DFT results

Crystal	Symmetry	System	Method	Remark	ΔEf [eV]
ordered CdS0.2Te0.8	Cm	neutral Cd-site vacancy (site 3 of 5), 30-atom cell, from the pure elements	r2SCAN+D4	-	2.91
CoAl3	P-1	neutral Al vacancy (site 5 of 7), 32-atom cell, Co-rich	SCAN+rVV10	doubtful: it includes the strain energy of another functional's geometry	0.92
SnPtSe4	P-3m1	neutral Se vacancy (site 1 of 4), 48-atom cell, from the pure elements	HSE06+D3(BJ)	doubtful: it includes the strain energy of another functional's geometry	2.60
TlPdY	P31m	neutral antisite Y on the Pd sublattice (next to 3 Tl and 6 Y), 27-atom cell, from the pure elements	HSE06 hybrid DFT	doubtful: it includes the strain energy of another functional's geometry	3.48
Fe4HfGe2	P42/mnm	neutral antisite Hf on the Fe sublattice, 28-atom cell, from the pure elements	DFT (PBEsol)	doubtful	0.72
Ga2V5C3	R-3m	neutral vanadium-site vacancy (site 3 of 3), 40-atom cell, from the pure elements	BEEF-vdW	doubtful: it includes the strain energy of another functional's geometry	2.80
YRhNiB2C	I-4m2	neutral Rh-on-Ni antisite, 30-atom cell, from the pure elements	vdW-DF2	doubtful: it includes the strain energy of another functional's geometry	0.50
Pd2LuSi2	I4/mmm	neutral Pd-site vacancy, 25-atom cell, from the pure elements	OFR2	doubtful: it includes the strain energy of another functional's geometry	1.84